Computed values

Pb2VO2F5 (P-1) by hybrid DFT (HSE06) → computed band-gap energy 3.9 eV